DFT results

According to r2SCAN meta-GGA, a Zn atom (bonded to 4 O; 3.91 Å from the defect) at an O vacancy (charge +2; the missing O was bonded to 2 Ga and 1 Zn; nearest metals Ga at 1.6 Å, Zn at 1.9 Å, Zn at 2.5 Å, Ga at 2.8 Å and Zn at 3.1 Å) in amorphous InGaZnO4 (remark: not checked against measurements; a learned potential made the glass; includes a lasting rearrangement of the glass; without the cell's charged background, about 0.2 eV higher per unit of positive charge; with the core hole its sign may differ) has an initial-state Zn 1s binding-energy shift (relative to its element's mean in the defect-free film) of 0.02 eV and an initial-state Zn 1s binding-energy shift (relative to the same atom without the defect) of 0.15 eV.